{"compound": "Ca3CuIrO6", "space_group": "C2/c, no. 15", "method": "r²SCAN and HSE06", "low-frequency dielectric constant": 14.1}
{"compound": "Ca2Ag3RuO6", "space_group": "C2/m, no. 12", "method": "r²SCAN and HSE06", "low-frequency dielectric constant": 10.1}
{"compound": "SrMoSiO5", "space_group": "C2/c", "method": "r²SCAN+U and PBEsol+U", "low-frequency dielectric constant": 17.7}
{"compound": "BaAu2GeSe2S2", "space_group": "C2", "method": "r²SCAN and r²SCAN+rVV10", "low-frequency dielectric constant": 12.4}